Computed values

formula & symmetry & functional & remark & result \\
\hline
BiSc3Te6 & R3m & rVV10 & doubtful: the gap is so narrow that the bands may be inverted & orientationally averaged effective hole mass (harmonic average) 0.678 m₀ \\
LuLiSTe & No. 166 & DFT-r2SCAN & - & orientationally averaged effective hole mass (harmonic average) 0.678 m₀ \\
Hf2Se4IBr3 & No. 1 & r²SCAN+D3(BJ)-ATM & - & orientationally averaged effective hole mass (harmonic average) 1.938 m₀; HfSe2I2–HfSe2Br2 mixing energy (C2/m endmembers as reference) 6.127 meV/atom \\
SrSi4O9 & No. 188 & DFT-PBEsol & - & orientationally averaged effective hole mass (harmonic average) 2.013 m₀; modulus of rigidity (Hill average) 72.45 GPa; Hill-averaged Young's modulus 185.0 GPa; second-order elastic constant C11 217.3 GPa; second-order elastic constant C12 71.18 GPa; second-order elastic constant C13 95.68 GPa \\